{"formula": "orthorhombic V₄AlB₅ (vanadium aluminum boride)", "sg": "#38", "xc": "DFT-r2SCAN", "remark": "doubtful: the cell and its end members may not have kept one structure", "energy of mixing from V2B3 and V2Al3 in the Cmcm structure [meV/atom]": 87.04}